First-principles data

Formula; Symmetry; Case; Method; Remark; Result
Nb3Co; Pm-3n; neutral Nb-on-Co antisite, 32-atom cell; PBEsol; -; density of states N(E) averaged over approximately EF ± 0.4 eV 1.032 states/eV per atom
monoclinic Hf2TiSe4Te2; C2/m; Sb_Hf center, 1 out of 6; HSE06+D3(BJ); doubtful: it includes the strain energy of another functional's geometry; substitution energy 3.87 eV
Ca2CdO3; P-3m1; Cl substituting for O (next to 3 Ca and 3 Cd), 1 in 12; ωB97X; doubtful; "net spin magnetization integrated over the cell 0.500 μ_B; largest local spin magnetic moment μ_spin 0.062 μ_B"
tetragonal Zr3Pd4As4; I-42m; -; PBEsol; -; average volume per atom 19.8 Å³/atom
Mg4YPt2; P42/mnm; -; TM; -; density of states N(E) averaged over approximately EF ± 0.4 eV 0.518 states/eV per atom
tetragonal LaPtInGa2; P4/nmm; -; PBEsol; -; lowest zone-center optical phonon frequency (negative if imaginary) 47.33 cm^-1
monoclinic NiAg2CuO4; P2/m; Mg_Ni center, 1 out of 4; PBEsol+DMFT; -; "largest local d moment surviving at long times in the paramagnet 0.737 μ_B; largest unscreened (instantaneous) d-shell local moment 1.249 μ_B"
Cu3AgAl3; P1; -; r2SCAN; -; "ρ_calc 6.562 g cm⁻³; nearest-neighbor distance averaged over all atoms 2.571 angstrom; a-axis length 4.626 angstrom; b-axis lattice constant 4.659 angstrom; c-axis lattice parameter 4.688 angstrom; average distance between Ag and its 12 nearest neighbours 2.721 angstrom"
rhombohedral Pb3Sn2S2Se3; R3m; Bi_S center (next to 6 Pb), 1 out of 8; PET-OMat-S (machine-learned potential); -; substitution energy 1.93 eV
trigonal YInSe3; P3m1; -; rVV10; -; "hole effective mass (harmonic mean over directions) 0.481 m0; polycrystalline shear modulus in the Voigt-Reuss-Hill approximation 15.74 GPa; isotropic Young's modulus in the Voigt–Reuss–Hill (VRH) scheme 41.28 GPa; elastic constant C11 71.30 GPa; elastic constant C12 28.18 GPa"
CaAu2GaAl; P4/nmm; (100) surface, 8.6 Å film; LDA; doubtful: it includes the strain energy of another functional's geometry; surface formation energy 1.11 J/m²
monoclinic FeCo6Pd2; C2/m; -; EAM (force field); -; average volume per atom 12.2 Å³/atom
hexagonal Ba2Sr3Al5Sn; P-6m2; Zn_Al center (3-fold site), 1 out of 20; HSE06; doubtful; density of states N(E) averaged over approximately EF ± 0.4 eV 0.285 states/eV per atom
cubic ZrNi4Cu; F-43m; Fe_Ni center, 1 out of 16; r2SCAN; -; "a-axis length 6.685 angstrom; average distance from the dopant site to its 6 nearest neighbors 2.333 angstrom; ΔV_atom/V_atom 0.964 %"
hexagonal Sc4Cu4PO7; P-6m2; middle dopant–dopant configuration; r2SCAN; -; shortest P–P distance 3.811 angstrom
monoclinic Mg2Cd4S3Se3; P2/m; F_i[0] center, 24-atom simulation cell; r2SCAN; -; maximum atomic displacement in the host lattice 0.810 angstrom
Cd6ZnTe7; R3m; neutral Te vacancy (site 7 of 7), 42-atom cell, from the pure elements; vdW-DF2; doubtful: it includes the strain energy of another functional's geometry; defect formation energy 1.08 eV
tetragonal La2ZnO2; I4/mmm; Vac_Zn[0] center, 25-atom simulation cell; PBEsol; -; density of states N(E) averaged over approximately EF ± 0.4 eV 0.584 states/eV per atom
Mg4RhNi; I422; -; PBEsol; -; "elastic constant C44 32.41 GPa; Hill-averaged Poisson ratio 0.302; longitudinal sound velocity vl (polycrystalline) 5.164 km s⁻¹; shear sound speed (polycrystalline) 2.752 km s⁻¹; elastic Debye temperature θD 352.6 K"
(100) tetragonal Sr2Mn3As2O2 surface; I4/mmm; 5.8-Å-thick slab; HSE06; -; "density of states N(E) averaged over approximately EF ± 0.2 eV 0.164 states/eV per atom; spin polarization near the Fermi level 88.05 %; largest local spin magnetic moment μ_spin 4.034 μ_B"
(11-20) trigonal LaCu2P2 surface; P-3m1; 7.9-Å-thick slab; PBEsol; -; surface formation energy 0.98 J/m²
brownmillerite-type Sr2In2O5; -; P_O center (site 1 of 3), 1 out of 20; Hartree-Fock; -; theoretical occupied-unoccupied gap 8.974 eV
trigonal MgCdHgS3; P3m1; -; r2SCAN; -; "a-axis length 4.122 angstrom; c-axis lattice parameter 20.12 angstrom"
(100) monoclinic Rh3Sn4 surface; C2/m; 18.8-Å-thick slab; r2SCAN; -; vacuum work function 4.24 eV
6R-CaSi2; R-3m; (11-20) surface, 3.9 Å film; r2SCAN; -; vacuum work function 3.63 eV
TiSiGe; P2/c; (001) surface, 4.2 Å film; r2SCAN; -; theoretical band gap 0.00 eV
rhombohedral Ga2NAs; R3m; Vac_As[0] center, 28-atom cell, chemical potentials of the pure elements; PBEsol; -; defect formation energy 0.08 eV
(110) tetragonal LaScAl2 surface; P4/mmm; 7.5-Å-thick slab; r2SCAN; -; "nearest-neighbor distance averaged over all atoms 2.962 angstrom; film thickness (nucleus to nucleus) 5.883 angstrom; min. internuclear distance 2.838 angstrom"
rhombohedral Cd5Zn2S6Se; R3m; Vac_S[0] center (site 3 of 6), 42-atom cell, chemical potentials of the pure elements; LDA; doubtful: it includes the strain energy of another functional's geometry; defect formation energy 3.20 eV
Te4O4SeS3; Cm; -; HSE06+D3; -; average volume per atom 20.1 Å³/atom
RbCdBiBrCl5; P1; -; HSE06; -; theoretical band gap 4.87 eV
β-Mn-type Mo3Al2C; -; W_Mo center, 1 out of 12; HSE06; doubtful: the cell isn't fully relaxed; substitution energy 0.18 eV